Simulation summary

At the HSE level, the (0 1 1) surface plane of lithium yttrium tungstate (LiYW₂O₈) (space group #13) (top layer O, then a half-occupied layer of Li₂O₂ and W, from the bulk band edges) shows an ionization energy of 8.76 eV.
According to r²SCAN, the (0 0 1) surface plane of Al₆Ba₂O₁₁ (space group #58) (top layer 2 O (out of AlO₄), then 2 Al, from the bulk band edges) has an ionization energy of 6.46 eV.
At the r²SCAN+rVV10 level, the (110) surface of Cu2Al2Te3Se (space group C2) (ending in Se over Al, from the bulk band edges) shows an ionization energy of 5.11 eV.
At the HSE level, the (2 0 1̄) surface plane of ZrAg₂Te₃ (space group #12) (top layer Te, then Te and Zr, from the bulk band edges) shows an ionization energy of 5.26 eV.
According to r²SCAN+rVV10, the (1 1 1) surface plane of C₁₆H₂₀CoN₁₄S₂ (space group #2) (top layer S (out of HNS), then CH, HN (out of HNS) and CH₂, from the bulk band edges) has an ionization energy of 5.50 eV.
At the r²SCAN level, the (0 1 0) surface plane of gunningite (ZnSO₄·H₂O) (top layer a half-occupied layer of Zn, then 2 O, from the bulk band edges) shows an ionization energy of 8.27 eV.
At the r²SCAN level, the (011) surface of ZnF2 (space group Pbcn) (ending in F over Zn, from the bulk band edges) shows an ionization energy of 8.51 eV.
At the r²SCAN level, the (110) surface of CaAlSiO4F (space group C2/c) (ending in SiO over O, from the bulk band edges) shows an ionization energy of 9.46 eV.
At the HSE level, the (210) surface of Gd2TiO5 (space group Pnma) (ending in 3 O over O, from the bulk band edges) shows an ionization energy of 7.19 eV.
According to HSE, the (0 1 0) surface plane of uranyl iodate (UO₂(IO₃)₂) (space group #14) (top layer O, then I, from the bulk band edges) has an ionization energy of 8.80 eV.
According to HSE, the (110) surface of MgZn3F8 (space group Cm) (ending in F over F and Zn, from the bulk band edges) has an ionization energy of 9.71 eV.
According to HSE, the (001) surface of Ag2Ga2TeS3 (space group C2) (ending in S over Ga, from the bulk band edges) has an ionization energy of 6.43 eV.
At the r²SCAN level, the (0 0 1) surface plane of PZO (PbZrO₃) (space group #140) (top layer ZrO₂, then PbO, from the bulk band edges) shows an ionization energy of 4.92 eV.
At the r²SCAN+rVV10 level, the (0 1 0) surface plane of lithium hydrogen sulfate (LiHSO₄) (space group #14) (top layer LiO, then O, from the bulk band edges) shows an ionization energy of 7.86 eV.
According to r²SCAN+rVV10, the (10-12) surface of Cs6K3AlSb4 (space group P63/mmc) (ending in half a plane of Cs over Sb, 2 K, Cs, 2 Cs, K, Al, 2 Cs, 2 Sb and 2 Sb, from the bulk band edges) has an ionization energy of 2.23 eV.
At the r²SCAN+rVV10 level, the (0001) surface plane of 2H-vanadium disulfide (top layer S, then V, from the bulk band edges) shows an ionization energy of 6.00 eV.